Task: estimate the RPBE//rev-vdW-DF2 result for the surface reaction SiIN(C(CH3)(NCH(CH3)2))(CH(CH3)2)(ads) → SiN(C(CH3)(NCH(CH3)2))(CH(CH3)2)(ads) + I(ads) on CoSi2(110) with Co/Si termination (remark: the barrier may be too low, as DFT didn't follow the whole path).
Answer: activation barrier relative to the adsorbed reactant 0.35 eV